First-principles data

PBEsol run on ordered Sn0.5Ge0.5 (F-43m), +4.5% biaxial strain in the (001) plane, other dimensions held finished: out-of-plane (c-axis) ρλ product = 134.8 10⁻¹⁶ Ω m², E_strain = 37.61 meV atom⁻¹, mean biaxial stress (tension positive) = 4.217 GPa
r2SCAN run on Bi2GaInS2 (Cm) (remark: doubtful: it includes the strain energy of another functional's geometry) finished: energy relative to the composition-weighted average of InBiS and GaBiS in their C2/m forms = 4.287 meV atom⁻¹
PBEsol run on RhAuO2 (P6_3/mmc) finished: lowest zone-center optical phonon frequency (negative if imaginary) = 46.45 cm-1
PET-MAD-S 1.6 (machine-learned potential) run on ZrYAs (P4/nmm) finished: formation enthalpy = -1.15 eV/atom
PBEsol run on Nb3HfSi2C6 (P3m1) finished: lowest zone-center optical phonon frequency (negative if imaginary) = 40.00 cm-1
PBEsol run on ScPS2 (C2/c) finished: density of states within about 0.2 eV of the Fermi energy = 0.370 states/eV per atom
r2SCAN run on GaNi2Co (P4/mmm) finished: volume per atom = 11.3 Å³ per atom
HISS run on NbCu3Se3Te (R3m) finished: calculated minimum direct band gap = 2.761 eV
BEEF-vdW run on Ge3Pb6C (R3m) (remark: doubtful: it includes the strain energy of another functional's geometry) finished: formation enthalpy = 0.60 eV/atom
PET-MAD-S 1.6 (machine-learned potential) run on γ-copper monobromide (F-43m) finished: formation enthalpy = -0.42 eV/atom; vs measured: formation enthalpy -105 kJ/mol (single crystal, 298.15 K)
HSE06 run on Si2GeC (Cm) finished: highest phonon frequency at q = 0 for the cell used in the calculation = 790.2 cm-1, energy relative to the composition-weighted average of SiC and SiGe in their P63mc forms = 279.2 meV atom⁻¹
HSE06 run on Zr5CN4 (P-6m2) finished: density of states within about 0.2 eV of the Fermi energy = 0.387 states/eV per atom
AM05 run on Hg4Mg2S3Se3 (P2/m) finished: calculated E_gap = 0.00 eV
PBEsol run on indium gallium zinc oxide (R3m), at 5 GPa finished: calculated E_gap = 1.28 eV; vs measured: InGaZnO4 (R-3m) at ambient pressure: band gap 3.5 eV (single crystal)
PBEsol run on CaAg2S2 (P-3m1), on the lattice of SrAg2S2 finished: calculated E_gap = 0.67 eV
r2SCAN run on TiSn (P63/mmc) finished: formation enthalpy = -0.16 eV/atom
PBEsol run on ZrSrN2 (R-3m) finished: volume per atom = 14.2 Å³ per atom
PET-OMat-S (machine-learned potential) run on Ga3Pd2 (P-3m1) finished: C44 = 24.89 GPa, Poisson's ratio (Voigt–Reuss–Hill average) = 0.364, longitudinal sound velocity v_l (polycrystalline) = 4.079 km/s, transverse sound velocity v_t of the polycrystalline aggregate = 1.887 km/s, Θ_D (elastic) = 246.1 K
r2SCAN run on Co2Ge2Si (P-3m1) finished: out-of-plane (c-axis) ρλ product = 17.33 10⁻¹⁶ Ω m²
r2SCAN run on AlIn6P4As3 (R3m) finished: electron effective mass m* = 0.06 m_e
r2SCAN+D4 run on ordered Zn0.5Cd0.5O (P4/mmm), +3.6% uniaxial strain along [001] finished: density of states within about 0.2 eV of the Fermi energy = 0.047 states/eV per atom, E_strain = 6.384 meV atom⁻¹, σ_uniaxial (tensile > 0) = 4.951 GPa
r2SCAN run on Ba6STeSe4 (C2/m) finished: formation enthalpy = -2.34 eV/atom
rVV10 run on H4SnAs2F2 (C2/m) (remark: without LO-TO splitting) finished: top zone-centre optical mode = 2182 cm-1
PBEsol run on HgZn3SeS3 (Pmm2) finished: volume per atom = 21.4 Å³ per atom